ωB97M-V//ωB97X-D3(BJ) gives the gas-phase dissociation PH2(hmds)⁻ (in loosely held pieces) → PH(hmds) + H⁻ (hmds: bis(trimethylsilyl)amido) (remark: not checked against measurements; the ion is at best metastable) a 0 K dissociation energy of 1.99 eV.